{"compound": "Ba2Ag3Al5", "space_group": "Ibam", "method": "r²SCAN", "formation energy from the elements [eV per atom]": -0.24}
{"compound": "Cm₂O₃", "space_group": "#164", "method": "r²SCAN", "formation energy from the elements [eV per atom]": -3.49}
{"compound": "Ta2NiZn3", "space_group": "P63/mmc", "method": "r²SCAN", "formation energy from the elements [eV per atom]": -0.16}
{"compound": "Ni₃Y₂Si", "space_group": "#194", "method": "r²SCAN", "formation energy from the elements [eV per atom]": -0.58}
{"compound": "La2Ni4PdP3", "space_group": "P-4m2", "method": "r²SCAN", "formation energy from the elements [eV per atom]": -0.91}
{"compound": "AgGdBaSeS₂", "space_group": "#63", "method": "r²SCAN+rVV10", "formation energy from the elements [eV per atom]": -1.85}
{"compound": "AlInPt₂Nb₂", "space_group": "#6", "method": "r²SCAN", "formation energy from the elements [eV per atom]": -0.68}
{"compound": "Ca2GaBi4", "space_group": "I4/mmm", "method": "r²SCAN+rVV10", "formation energy from the elements [eV per atom]": -0.47}
{"compound": "Co₆FeMn₅", "space_group": "#65", "method": "r²SCAN", "formation energy from the elements [eV per atom]": -0.14}
{"compound": "YRu4As12", "space_group": "Im-3", "method": "r²SCAN", "formation energy from the elements [eV per atom]": -0.48}
{"compound": "Y4Co3Cu", "space_group": "Pmm2", "method": "r²SCAN", "formation energy from the elements [eV per atom]": -0.09}
{"compound": "CuSb₂", "space_group": "#164", "method": "r²SCAN+rVV10", "formation energy from the elements [eV per atom]": 0.11}